[DFT-HSE06] orthorhombic Cs2 F1 I3 V1 (space group Immm, orthorhombic): largest on-site spin moment = 2.482 μ_B
[MVS] PtRuNi2Si2 (space group P4mm): D(E) averaged from about 0.2 eV below to about 0.2 eV above E_F = 0.627 states/eV per atom
[WC] B33 NiTi (space group Cmcm, orthorhombic), -0.5% (001) biaxial strain: D(E) averaged from about 0.2 eV below to about 0.2 eV above E_F = 0.686 states/eV per atom, ⟨v_F⟩ = 2.130 10⁵ m/s
[r2SCAN+rVV10] monoclinic Ga1 Sb1 Te3 (space group P21/m, monoclinic): mean atomic volume = 32.3 Å³ per atom
[SevenNet-l3i5 (machine-learned potential)] ZrTi2N (space group Cmmm): formation energy = -0.98 eV atom⁻¹
[SG4] Ba4Au (space group Pm-3m): D(E) averaged from about 0.2 eV below to about 0.2 eV above E_F = 0.876 states/eV per atom
[DFT-r2SCAN] triclinic Bi1 Br5 I1 In1 Rb2 (space group P1, triclinic), using the K2InBiIBr5 cell parameters (remark: without LO-TO splitting): highest phonon wavenumber at q = 0 (without LO–TO splitting) = 149 cm^-1
[PET-OMAD-S (machine-learned potential)] gamma-tungsten(VI) oxide, at 5 gigapascals: minimum optical phonon frequency ω_min at the Γ point (imaginary modes negative) = 40.45 cm^-1